[r2SCAN+rVV10] bare Ru(0001), reaction Ru(EtCp)2 → C14H17Ru* + H* (by C-H scission; Ru(EtCp)2 = bis(ethylcyclopentadienyl)ruthenium) at a full inhibitor layer of butylamine (bound by BuNH2 → C4H10N* + ½ H2; 2.5 per nm²), less one molecule per cell,, 1.57 nm² cell (remark: an unconfirmed saddle; the inhibitors move aside, over an unknown barrier): Bader charge of the reacting Ru atom at the transition state = 0.09 e, Bader charge of the reacting C atom at the transition state = -0.26 e, Bader charge of the reacting H atom at the transition state = -0.01 e
[HISS] F occupying the oxygen site in underdense a-InGaZnO4 (ρ = 5.24 g cm⁻³), O site, original bond lengths 1.87 Å (Ga), 2.11 Å (In), 2.15 Å (In), Fermi energy at the CBM, relative to ½F2 and ½O2 (remark: a learned potential made the glass; not checked against measurements; one site in one model): formation energy (charge +1) = -0.10 eV
[r2SCAN+rVV10//rev-vdW-DF2] reaction Al(CH3CH(CH2)CH3)(dmap)* → Al(dmap)* + CH3CH(CH2)CH3* on Al-terminated θ-CuAl2(001), dmap: 1-dimethylamino-2-propoxide (remark: this method puts whole depositions too far uphill): reaction energy (each species adsorbed separately) = 0.33 eV
[r2SCAN+rVV10//rev-vdW-DF2] CH3CCHCCH2 on the Al/Sc-terminated (111) surface of Al3Sc (remark: the same calculation in rev-vdW-DF2 missed its lab check): formation energy (against CH4(g) and H2(g)) = 5.39 eV
[PBE0-D3(BJ)//ωB97X-D3(BJ)] gas-phase dipolar dissociation e⁻ + CF3CH2CH3 → CF3⁻ + C2H5⁺ + e⁻, parent molecule: 1,1,1-trifluoropropane (remark: not checked against measurements): thermochemical threshold energy at 0 K = 10.79 eV
[r2SCAN+rVV10] bare Ir(111), reaction SiH2Cl* → SiH2* + Cl* (further dissociation; following SiH2Cl2 → SiH2Cl* + Cl*; the grafted Si is bonded to two Ir of the surface), 1.02 nm² cell (remark: a ligand had already left the adsorbed group, unlike in the equation; the starting fragment isn't quite the equation's): zero-point correction to the activation barrier = -0.02 eV, zero-point correction to the reaction energy = -0.01 eV
[transition-state theory on r2SCAN+rVV10] OSG network (SiCOH) of composition Si30C10O55H30 with a third as many CH3 groups as silicon atoms, reaction Si-CH3 + H2 → Si-H + CH4 of one molecule with one Si-CH3 bond, one representative site, d(Si–C) = 1.83 Å, attacked Si bound to 3 O + 1 C, leaving C to 3 H + 1 Si, ∠Si–C–X = 110°, 111°, 112° (remark: not checked against measurements; the glass is a bond-switching model; other bonds change too; no tunnelling or back reaction): log10 of the prefactor in s⁻¹ (including the zero-point term, 900 °C) = 10.2
[LC-ωPBE-D3(BJ)/SMD//B3LYP-D4] Si–Si bond oxidation in SiF3-Si(SiH3)3 (Si cluster model) by aqueous HO2⁻, 1 M etchant, +3 explicit H2O, multi-step oxidation (remark: this method missed its lab check; the change with temperature is unreliable): log10 of the Eyring rate per bond in s⁻¹ (80 °C, 1 mol/L of etchant) = 5.1
[LAK on r2SCAN geometries] amorphous mixed oxide of indium, gallium and zinc in the atomic proportions 3:1:2, Ga atom (bonded to 4 O at 1.84 to 1.88 Å), no defects, quench #3 (remark: such values missed their lab check; a learned potential made the glass): quadrupole coupling C_Q of ⁷¹Ga = 14.4 MHz
[r2SCAN ΔSCF] amorphous In-Ga-Zn oxide (In:Ga:Zn = 4:1:1), O atom (neighbours In at 2.05 Å (which has 5 O), In at 2.11 Å (6 O), Zn at 2.16 Å (5 O), In at 2.19 Å (6 O)), defect-free, quenched sample 3 (remark: not checked against measurements; a learned potential made the glass): core-level O 1s binding-energy shift (relative to its element's mean in the defect-free film) = 0.14 eV
[optB88-vdW//r2SCAN+rVV10] amorphous Si3N4 with 4.3 NH2 and 4.3 NH per nm², reaction N-H* + Si2Cl6 → N-Si(SiCl3)Cl2* + HCl, 1.16 nm² cell (remark: not checked against measurements; its edge-sharing tetrahedra may be unusually reactive; one patch of a glass that a learned potential made; the adsorbed by-product has given its proton to another atom; the slab has a lower form): reaction energy (from the separated reactants to the adsorbed products) = -1.34 eV, desorption energy of the gaseous product = 0.85 eV
[PBEsol on HSE06 geometries] hafnon (HfSiO4), missing Si atom, net charge -2, spin quantum number 1, approx. C2 local symmetry (remark: this charge is never the stable one): net spin on all the Hf atoms = -0.01 electrons, net spin on all the O atoms = 1.98 electrons, net spin on all the Si atoms = 0.02 electrons